Computed values

At the DFT-HSE06 level, Cu2LaSrP2 (space group #164) shows a computed band gap of 0.00 eV.